DFT results

transition-state theory on rev-vdW-DF2//r²SCAN+rVV10 predicts that the reaction O-[C3H9Si]* + MoO2Cl2 → O-MoO2Cl* + [C3H9Si]Cl at a full inhibitor layer of (dimethylamino)trimethylsilane (bound by SiMe3(NMe2) + H* → SiC3H9* + C2H7N; 2.8 per nm²), less one molecule per cell, on amorphous SiO2 with 4.1×10¹⁴ OH/cm² (1.45 nm² cell, gas at 10 Pa) (remark: not checked against measurements; one patch of a glass that a learned potential made; the slab has a lower form; with estimated vibrations) has a lg(k/s⁻¹) for the reaction starting from the adsorbed state, 400 °C of 1.7.
transition-state theory on optB88-vdW//r²SCAN+rVV10 gives the reaction Mo(CO)6 → MoC6O6(NH2)* (in which the surface's Si-N bond parts, with what it took from the surface in brackets) at a full inhibitor layer of 1,2,4-triazole (bound by triazole + NH2* → C2H2N3* + NH3; 3.4 per nm²) on a-Si3N4 surface bearing 4.3 NH2 groups and 4.3 NH groups per nm² (1.16 nm² cell, gas at 10 Pa) (remark: not checked against measurements; its edge-sharing tetrahedra may be unusually reactive; one patch of a glass that a learned potential made; the slab has a lower form; with estimated vibrations) a lg(k/s⁻¹) for the reaction starting from the adsorbed state, 250 °C of -7.0.
transition-state theory on rev-vdW-DF2//r²SCAN+rVV10 predicts that the reaction [C5H14NSi]* + Ta(NMe2)5 → NMe2* + [C5H14NSi]Ta(NMe2)4* (Ta(NMe2)5 = pentakis(dimethylamido)tantalum) at a full inhibitor layer of (dimethylamino)trimethylsilane (bound by SiMe3(NMe2) → SiC5H14N* + ½ H2; 1.9 per nm²) on bare Ru(0001) slab (1.57 nm² cell, gas at 10 Pa) (remark: not checked against measurements; from a constrained structure, not a true saddle; with estimated vibrations) has a lg(k/s⁻¹) for the reaction starting from the adsorbed state, 250 °C of -22.5.
transition-state theory on HSE06-D3(BJ)//r²SCAN+rVV10 predicts that the reaction Ru(tmm)(CO)3 → Ru(tmm)(CO)2* + CO (Ru(tmm)(CO)3 = tricarbonyl(trimethylenemethane)ruthenium) at a full inhibitor layer of trimethoxy(propyl)silane (bound by Si(nPr)(OMe)3 + H* → SiC5H13O2* + CH4O; 2.5 per nm²), less one molecule per cell, on amorphous HfO2 with 6.7 OH per nm² (1.19 nm² cell, gas at 10 Pa) (remark: not checked against measurements; one patch of a glass that a learned potential made; with estimated vibrations) has a lg(k/s⁻¹) for the reaction starting from the adsorbed state, 250 °C of -6.2.
transition-state theory on rev-vdW-DF2//r²SCAN+rVV10 predicts that the reaction [C5H7N2]* + Mo(CO)6 → [C5H7N2]Mo(CO)5* + CO at a full inhibitor layer of 1,3-dimethylimidazol-2-ylidene (bound by IMe → C5H7N2* + ½ H2; 3.4 per nm²) on bare W(110) slab (1.48 nm² cell, gas at 10 Pa) (remark: not checked against measurements; from a constrained structure, not a true saddle; with estimated vibrations) has a lg(k/s⁻¹) for the reaction starting from the adsorbed state, 250 °C of -24.0.
transition-state theory on ωB97M-V//r²SCAN+rVV10 predicts that the reaction Mo(CO)6 → Mo(CO)5* + CO at a full inhibitor layer of ethanethiol (bound by EtSH + OH* → C2H5S* + H2O; 4.5 per nm²) on amorphous Al2O3 with 7.2×10¹⁴ OH/cm² (1.11 nm² cell, gas at 10 Pa) (remark: not checked against measurements; from a constrained structure, not a true saddle; one patch of a glass that a learned potential made; the slab has a lower form; with estimated vibrations) has a lg(k/s⁻¹) for the reaction starting from the adsorbed state, 250 °C of -13.9.